DFT results

- rhombohedral NbSSe (R3m), sulfur-site phosphorus, 14.3% P doping: PBE+D3(BJ) lattice constant a 3.408 Å, lattice constant c 17.93 Å, mean distance from the doped site to its 3 nearest neighbours 2.438 Å, change in volume per atom 1.787 %
- Ge2STe (Pm): HSEsol theoretical widest gap near the Fermi level 0.672 eV, theoretical gap between filled and empty levels 0.672 eV
- Zn5Se2Te3 (Cm): HSE06@PBE theoretical widest gap near the Fermi level 1.446 eV, theoretical gap between filled and empty levels 1.446 eV
- monoclinic SnGeSSe (Pm): LDA hole mass (harmonic mean over directions) 0.614 m_e
- tetragonal NiBaS2 (P4/nmm): GGA-PBEsol energy of formation -1.30 eV per atom
- rock-salt ZnO (Fm-3m), (110) surface, 9.0 Å film: r²SCAN surface energy 1.75 J/m²
- Sc2AlN3 (P-3m1), neutral Al vacancy, 48-atom cell: GGA-PBE mean outward shift of the defect site's first shell of neighbours 0.117 Å, largest shift of a host atom 0.121 Å
- rhombohedral ZnCuSe2 (R3m), (11-20) face, slab thickness = 4.0 Å: GGA-PBE mean distance to the nearest neighbour 2.336 Å, distance between the film's outermost nuclei 2.619 Å, shortest distance between two atoms 2.305 Å